Computed values

| Formula | Space group | Functional | Reflectance (450 nm) [%] | Reflectance (550 nm) [%] | Reflectance (633 nm) [%] | Reflectance (650 nm) [%] |
|---|---|---|---|---|---|---|
| type-I clathrate NaBa3Si23 | - | r2SCAN | 45 | 32 | 27 | 28 |
| NbMo2B4 | Immm, #71 | r2SCAN | 50 | 63 | 71 | 72 |
| Nb5S2 | I4/mmm, #139 | r2SCAN+rVV10 | 51 | 57 | 58 | 59 |
| Zr4AlSnC2 | P-6m2, #187 | r2SCAN | 45 | 45 | 46 | 47 |